First-principles data

1. *CH$_{3}$CH$_{2}$I → *CH$_{2}$CH$_{2}$I + *H on CO*-precovered Mo(110), 10.7 CO* nm⁻², 1.12 nm² surface supercell: optB88-vdW//rev-vdW-DF2 (remark: not checked against measurements) ΔE of reaction with adsorbates at infinite separation 1.05 eV
2. Si$_{0.5}$Ge$_{0.5}$(100)-(2×1), with one F on each dimer atom, etch step (*Ge)GeF3 + HF(g) → *GeH + GeF4(g) (HF breaking the last Ge-Ge back bond; once the site has reacted with 2 F2), surface unit cell of 1.22 nm²: r2SCAN+rVV10 (remark: not checked against measurements; one random arrangement of the alloy) adsorption energy of the unreacted molecule (negative = exothermic) -0.50 eV, energy change of reaction, separated reactants to products after desorption 0.44 eV, reaction energy before product desorption, relative to the separated reactants -0.14 eV, E$_{des}$ of the gaseous product 0.57 eV